DFT results

| crystal | case | theory | remark | result |
|---|---|---|---|---|
| Cu2O(100) with 5.6 bridging OH/nm² (model of native copper oxide) | reaction [C2H5O]* + Hf(NMe2)4 → NMe2* + [C2H5O]Hf(NMe2)3 (Hf(NMe2)4 = tetrakis(dimethylamido)hafnium) at a full inhibitor layer of ethanol (bound by EtOH + OH* → C2H5O* + H2O; 5.6 per nm²), 1.43 nm² surface unit cell | rev-vdW-DF2//r²SCAN+rVV10 | not checked against measurements | reaction energy from the separated reactants to the separated products 0.41 eV |
| SiO2-covered Si(001) | Si atom (bonded to 4 Si at 2.35 to 2.36 Å; 8.8 Å into the Si from the interface) in a stack | HSE06 ΔSCF | atoms' shifts narrowly missed their lab check; one small model of the interface; the frozen core made Si's shifts 12% too large in test molecules | Si 2p CLS vs. mean BE inside the Si 0.00 eV |